gas-phase conversion of Nb(NH$_{2}$)F$_{4}$ to Nb(NH$_{2}$)$_{2}$F$_{3}$ via protonolysis by NH$_{3}$ with release of HF by CCSD(T)//ωB97X-D3(BJ) (remark: the same calculation in ωB97M-V missed its lab check on activation energies; the saddle lies below the separated products; its basis overbinds saddles with such heavy atoms, so the barrier is probably too low) -> activation enthalpy at 298 K (from separated reactants, singlet path) 50.4 kJ/mol
gas-phase abstraction Rh(C5H4Et)(CO)2 + OH -> Rh(cyclo[C(CHCH$_{3}$)CHCHCHCH])(CO)$_{2}$ + H$_{2}$O by ωB97M-V//ωB97X-D3(BJ) (remark: this method missed its lab check on activation energies) -> activation enthalpy at 298 K (from separated reactants, doublet path) -28.6 kJ/mol
gas-phase reaction Al(CH3CH(CH3)O)(CH3)2 + Si(NH2)(OSiH3)3 → Al(CH3CH(CH3)O)(CH3)(NH2) + Si(CH3)(OSiH3)3, second reactant: a molecular model of an amino group on oxide; surface modeled: silicon oxynitride by ωB97M-V//ωB97X-D3(BJ) (remark: not checked against measurements) -> activation enthalpy at 298 K (from separated reactants, singlet path) 18.6 kJ/mol
gas-phase abstraction Al(CH3CH(CH3)O)(CH3)2 + NH2 → Al(CH3CH(CH3)O)(CH2)(CH3) + NH3 by PW6B95-D3(BJ)//ωB97X-D3(BJ) (remark: the same calculation in ωB97M-V missed its lab check on activation energies) -> activation enthalpy at 298 K (from separated reactants, doublet path) -29.3 kJ/mol
gas-phase conversion of MoF$_{5}$ to Mo(NH$_{2}$NH)F$_{4}$ via protonolysis by N$_{2}$H$_{4}$ with release of HF by ωB97M-V//ωB97X-D3(BJ) (remark: this method missed its lab check on activation energies; the saddle lies below the separated products) -> activation enthalpy at 298 K (from separated reactants, doublet path) -43.1 kJ/mol
gas-phase silyl group transfer between NiCl$_{2}$ and SiH$_{2}$Cl$_{2}$ producing Ni(SiHCl$_{2}$)Cl and HCl by ωB97M-V//ωB97X-D3(BJ) (ωB97X-V for some structures) (remark: not checked against measurements; the saddle lies below the separated products) -> activation enthalpy at 298 K (from separated reactants, singlet path) 76.5 kJ/mol
the gas-phase protolysis TaCl4F + HF → TaCl3F2 + HCl by ωB97M-V//ωB97X-D3(BJ) (remark: this method missed its lab check on activation energies) -> activation enthalpy at 298 K (from separated reactants, singlet path) -10.5 kJ/mol
gas-phase conversion of Ir(acac)(cod) to IrH(SiHCl$_{2}$)(acac)(cod) via oxidative addition of SiH$_{2}$Cl$_{2}$, acac: acetylacetonate, cod: 1,5-cyclooctadiene by r2SCAN-D4//ωB97X-D3(BJ) (remark: the same calculation in ωB97M-V missed its lab check on activation energies) -> activation enthalpy at 298 K (from separated reactants, singlet path) 0.5 kJ/mol
the gas-phase ligand exchange Ti(N(CH3)2)4 + SiH(CH3)3 → TiH(N(CH3)2)3 + Si(CH3)3(N(CH3)2) by r2SCAN-D4//ωB97X-D3(BJ) (remark: not checked against measurements; a lower saddle may exist) -> activation enthalpy at 298 K (from separated reactants, singlet path) 68.0 kJ/mol
abstraction reaction NH$_{2}$ + Rh(Me-amd)(CO)$_{2}$ → NH$_{3}$ + Rh(CH$_{3}$NC(CH$_{3}$)NCH$_{2}$)(CO)$_{2}$ (gas phase), Me-amd: N,N'-dimethylacetamidinate by r2SCAN-D4//ωB97X-D3(BJ) (remark: the same calculation in ωB97M-V missed its lab check on activation energies) -> activation enthalpy at 298 K (from separated reactants, doublet path) -40.0 kJ/mol
the gas-phase ligand exchange Ni(acac)2 + SiH2I2 → Ni(acac)I + SiH2IOC(CH3)(CHC(CH3)(O)), acac: acetylacetonate by PW6B95-D3(BJ)//ωB97X-D3(BJ) (remark: not checked against measurements; the saddle lies below the separated products; a ground state's spin is unsure) -> activation enthalpy at 298 K (from separated reactants, triplet path) -1.9 kJ/mol
gas-phase ligand exchange between SiCl(CH$_{3}$)$_{3}$ and GeH$_{4}$ to form SiH(CH$_{3}$)$_{3}$ and GeH$_{3}$Cl by PBE0-D3(BJ)//ωB97X-D3(BJ) (remark: not checked against measurements) -> activation enthalpy at 298 K (from separated reactants, singlet path) 199.2 kJ/mol
gas-phase abstraction Cu(P(CH3)3)(acac) + O → Cu(CH3C(O)CHC(CH2)O)(P(CH3)3) + OH, acac: acetylacetonate by ωB97M-V//ωB97X-D3(BJ) (remark: this method missed its lab check on activation energies; the saddle lies below the separated products) -> activation enthalpy at 298 K (from separated reactants, triplet path) -36.2 kJ/mol
gas-phase protolysis SiH3N(CH3)2 + CH3CH(CH3)OH → SiH2(N(CH3)2)(OCH(CH3)2) + H2 by ωB97M-V//ωB97X-D3(BJ) (remark: this method missed its lab check on activation energies) -> activation enthalpy at 298 K (from separated reactants, singlet path) 106.5 kJ/mol
gas-phase abstraction Ru(PhEt)(chd) + F → Ru(cyclo[C(CHCH3)CHCHCHCHCH])(chd) + HF, PhEt: ethylbenzene, chd: 1,3-cyclohexadiene by r2SCAN-D4//ωB97X-D3(BJ) (remark: the same calculation in ωB97M-V missed its lab check on activation energies) -> activation enthalpy at 298 K (from separated reactants, doublet path) -201.3 kJ/mol
gas-phase ligand exchange between Ti(CH$_{3}$)Cl$_{3}$ and SiCl$_{4}$ to form TiCl$_{4}$ and SiCl$_{3}$CH$_{3}$ by PW6B95-D3(BJ)//ωB97X-D3(BJ) (remark: not checked against measurements) -> activation enthalpy at 298 K (from separated reactants, singlet path) 125.2 kJ/mol